Within MEAM (force field), Fe6Co [C2/m, No. 12] (-1% [001] uniaxial strain) is found to have an energy relative to the unstrained cell of 1.137 meV/atom and a uniaxial stress, positive in tension of -3.158 GPa.
Within rev-vdW-DF2, Ge2BiGaTe5 [P3m1, No. 156] ((0001)-plane biaxial strain: -4.5%) is found to have an energy relative to the unstrained cell of 29.95 meV/atom and a mean in-plane stress, positive in tension of -3.656 GPa.